Simulation summary

According to hybrid DFT (HSE06), the FeCo2Ni(110) surface [#99] (7.0 Å thick film) has a work function φ of 4.2 eV.
According to r²SCAN+rVV10+SOC, the (11-20) surface of SrLa2P [R3m] (6.1 Å film) has a work function φ of 2.6 eV.
According to DFT (r2SCAN), the PdAu3Sn6(11-20) surface [#156] (4.5 Å thick film) has a work function φ of 4.5 eV.
At the DFT (r2SCAN) level, the Au6Sn2Bi(001) surface [#15] (14.0 Å thick film) shows a work function φ of 4.3 eV.
According to DFT (r2SCAN), the La3P2S(11-20) surface [#164] (6.3 Å thick film) has a work function φ of 2.7 eV.
At the DFT (r2SCAN) level, a (001) slab of BaMgAg (thickness t ≈ 9 Å (ordered-cell indices), Ca substitution at the outermost Ba sites) shows a work function φ of 2.8 eV.
According to r²SCAN+SOC, a (100) slab of PrB4 (praseodymium tetraboride) [#127] (3.6 Å thick film) has a work function φ of 2.8 eV.
According to DFT-PBEsol, the SrCa2Zn2(100) surface [#65] (8.8 Å thick film) has a work function φ of 2.9 eV.
According to DFT (r2SCAN), the Y5Te(110) surface [#123] (13.4 Å thick film) has a work function φ of 2.9 eV.
At the DFT (r2SCAN) level, substitutional nitrogen on the sulfur site in a sheet of NiSeS (N doping level: 25%) (remark: doubtful) shows a work function φ of 5.3 eV.
At the r²SCAN+SOC level, the Zr2TiRh3(001) surface [#71] (21.9 Å thick film) shows a work function φ of 3.9 eV.
At the TASK level, a (010) film of ZrRuIn (about 12 Å thick ({001} on the underlying tetragonal axes)) shows a work function φ of 3.6 eV.
According to r²SCAN+rVV10, the CoCr2Te4(110) surface [#12] (11.2 Å thick film) has a work function φ of 5.0 eV.
At the DFT (LDA) level, a sheet of GaSF [R3m] (4 layers) (remark: doubtful) shows a work function φ of 3.3 eV.
According to r²SCAN+rVV10, the C40 niobium disilicide(0001) surface [#180] (8.8 Å thick film) has a work function φ of 4.1 eV. Experiment gives NbSi2 (P6222) a work function of 4.2 eV.
At the DFT-PBEsol level, the LaNiCuSi2(100) surface [#129] (6.1 Å thick film) shows a work function φ of 3.9 eV.
At the DFT-PBEsol level, the (0001) surface of Sc3Rh2 [P-3m1] (5.5 Å film) shows a work function φ of 2.8 eV.
At the hybrid DFT (HSE06) level, the Sc4RuPd3(110) surface [#123] (6.8 Å thick film) shows a work function φ of 3.8 eV.
According to hybrid DFT (HSE06), the Co3Pt4Cu(110) surface [#123] (5.7 Å thick film) (remark: doubtful: the cells may be in different spin or electronic states, so their differences needn't come from the stated change) has a work function φ of 4.9 eV.
At the hybrid DFT (HSE06) level, the V2Ni3(001) surface [#63] (8.2 Å thick film) (remark: doubtful) shows a work function φ of 4.4 eV.
At the DFT-PBEsol level, the TaWAu(100) surface [#129] (6.6 Å thick film) shows a work function φ of 4.3 eV.
At the hybrid DFT (HSE06) level, the W6Ni7(10-11) surface [#166] (12.1 Å thick film) shows a work function φ of 4.6 eV.
At the TASK level, the Zr2InN(001) surface [#63] (9.2 Å thick film) shows a work function φ of 2.8 eV.
According to MS-B86bl, a (111) film of Sr2Rh (about 8 Å thick, with La for the outermost Sr) has a work function φ of 2.4 eV.